rev-vdW-DF2 run on H/Si(001)-(2×1), band of the Ge-H stretch of GeH bonded to B, Ge and two Si (one mode per cell) at the reacting site after the step BH3(g) + H* → BH2* + H2(g) (at a surface Ge atom next to Ge), cell covering 2.4 square nanometres (remark: the product may have lower forms) finished: avg. bond length (stretching bonds) = 1.563 Å
rev-vdW-DF2 run on α-cristobalite SiO2(101) with 4.9 single silanols per nm², band of the O-H stretch of hydrogen-bonded OH bonded to Si (one mode per cell) at the reacting site after the step O-H* + InMe3 → O-InMe2* + CH4, 1.6 nm² cell (remark: the product may have lower forms) finished: avg. bond length (stretching bonds) = 0.993 Å